{"formula": "As4Ge2HgMg", "sg": "#82", "xc": "r2SCAN+rVV10", "heat of formation [eV per atom]": -0.17}
{"formula": "BaMg2Sb2", "sg": "#164", "xc": "r²SCAN", "heat of formation [eV per atom]": -0.97}